First-principles data

the second intermediate in the aqueous cleavage of the Ge-O bond of GeCl(OH)2-OGeH3 (a cluster model of GeO2) by F⁻, 3 further explicit waters, etchant at 1 mol/L, associative path; at this point: adduct / B3LYP-D4/C-PCM / Ge-O distance (bond to the leaving group) 1.836 Å / Ge-F distance (new bond) 1.841 Å / angle between the new bond and the bond to the leaving group 95 degrees
orthorhombic antipolar polymorph of ZrO2 with Pbca symmetry, ε_xx = ε_yy = +3% referred to the polar phase's (111) plane, this phase's own lowest-energy orientation / r2SCAN+rVV10 (remark: not checked against measurements) / energy relative to the polar Pca21 film 6.6 meV per formula unit